DFT results

Within r2SCAN+SOC, the orthorhombic Ga3PAs2 (010) surface [Cmc2_1, orthorhombic] (10.2 Å thick) is found to have an E_vac − E_CBM of 3.82 eV. The (110) surface of Cu2SnSSe2 [Cmc21] (5.9 Å film) was studied in HSE06, where its E_vac − E_CBM equals 4.42 eV. the rhombohedral In2Ga3AsSb4 (11-20) surface [R3m, rhombohedral] (6.6 Å thick) was studied in PBEsol, where its E_vac − E_CBM equals 4.58 eV. the orthorhombic IrSbS (010) surface [Pca2_1, orthorhombic] (18.1 Å thick) was studied in PBEsol, where its E_vac − E_CBM equals 4.55 eV. A neutral Se-on-Pd antisite in a sheet of Pd2Se3 (20-atom supercell) was studied in PBEsol, where its E_vac − E_CBM equals 4.43 eV. Within r2SCAN, the (010) surface of Pb2CdS2Se [P1] (8.4 Å film) is found to have an E_vac − E_CBM of 3.57 eV. The (100) surface of RbBa2TaO5 [Immm] (8.1 Å film) was studied in LDA, where its E_vac − E_CBM equals 0.65 eV. The (010) surface of CdHgS2 [Pmc21] (21.5 Å film) was studied in vdW-DF3-opt2, where its E_vac − E_CBM equals 5.46 eV. Within SOGGA, the orthorhombic MnTiO3 (100) surface [Pnma, orthorhombic] (10.6 Å thick) (remark: not the ground state) is found to have an E_vac − E_CBM of 3.53 eV. Within PBEsol, the orthorhombic Ca3VN3 (001) surface [Cmcm, orthorhombic] (7.5 Å thick) is found to have an E_vac − E_CBM of 2.89 eV. The (010) surface of Ag2GeS2Te [Imm2] (11.9 Å film) was studied in r2SCAN+D3(BJ), where its E_vac − E_CBM equals 4.56 eV. Within PBEsol, the rhombohedral ordered PbS0.5Te0.5 (11-20) surface [R3m, rhombohedral] (8.5 Å thick) is found to have an E_vac − E_CBM of 3.52 eV. Within rev-vdW-DF2, the orthorhombic In2GaAs3 (100) surface [Cmc2_1, orthorhombic] (12.3 Å thick) is found to have an E_vac − E_CBM of 4.19 eV. Within rVV10, a sheet of TiSnPtS6 [R3] (3 layers) (remark: doubtful) is found to have an E_vac − E_CBM of 5.63 eV. Within r2SCAN+D3(BJ)-ATM, Cu at the Zn position in a sheet of SnZnS2 (1 of 8 replaced) (remark: doubtful) is found to have an E_vac − E_CBM of 5.69 eV. Within HISS, a freestanding sheet of trigonal Sb2Te3 [P-3m1, trigonal] (number of layers: 2) is found to have an E_vac − E_CBM of 4.19 eV. the hexagonal YTlSSe (11-20) surface [P6_3mc, hexagonal] (6.0 Å thick) was studied in HSE06, where its E_vac − E_CBM equals 2.20 eV. the cubic IrPTe (001) surface [P2_13, cubic] (15.1 Å thick) was studied in HSE06, where its E_vac − E_CBM equals 4.39 eV. Within HSE06, the orthorhombic MgZn2Te3 (110) surface [Cmc2_1, orthorhombic] (12.8 Å thick) is found to have an E_vac − E_CBM of 3.11 eV. Within r2SCAN, the (10-10) surface of BaHfS3 [R-3c] (6.1 Å film) is found to have an E_vac − E_CBM of 3.73 eV. In the lab, HfO2 (phase not stated) shows an electron affinity of 2.5 eV. the orthorhombic HfO2 (110) surface [Pca2_1, orthorhombic] (7.2 Å thick) was studied in HSE06, where its E_vac − E_CBM equals 1.50 eV. the cubic Ba2PoMnO6 (110) surface [Fm-3m, cubic] (11.6 Å thick) was studied in r2SCAN (remark: not the ground state), where its E_vac − E_CBM equals 3.80 eV. the tetragonal Rb2PoCl6 (101) surface [I4/m, tetragonal] (17.9 Å thick) was studied in BEEF-vdW, where its E_vac − E_CBM equals 3.51 eV. A freestanding sheet of monoclinic VPt3S2Se6 [Pm, monoclinic] (1 monolayer) was studied in HSE06+D3(BJ), where its E_vac − E_CBM equals 4.98 eV. the trigonal InAl3As3Sb (11-20) surface [P3m1, trigonal] (4.2 Å thick) was studied in LDA, where its E_vac − E_CBM equals 3.75 eV. Within PBEsol, the rhombohedral ZnGeN2 (11-20) surface [R3m, rhombohedral] (6.4 Å thick) is found to have an E_vac − E_CBM of 4.94 eV. The (11-20) surface of InGaZnO4 [R3m] (6.6 Å film) was studied in r2SCAN, where its E_vac − E_CBM equals 4.45 eV. the tetragonal ordered HgS0.5Te0.5 (110) surface [I-42d, tetragonal] (4.4 Å thick) was studied in HSE06, where its E_vac − E_CBM equals 3.71 eV. Within LDA, the orthorhombic BaMg2O3 (100) surface [Immm, orthorhombic] (5.3 Å thick) is found to have an E_vac − E_CBM of 2.44 eV. the tetragonal BaBiS2F (100) surface [P4/nmm, tetragonal] (8.4 Å thick) was studied in r2SCAN+SOC, where its E_vac − E_CBM equals 4.06 eV. the trigonal BaV2CoO8 (11-20) surface [P-3, trigonal] (7.7 Å thick) was studied in r2SCAN+rVV10, where its E_vac − E_CBM equals 6.33 eV. the hexagonal KCrO2 (11-20) surface [P6_3/mmc, hexagonal] (7.6 Å thick) was studied in r2SCAN (remark: not the ground state), where its E_vac − E_CBM equals 0.93 eV.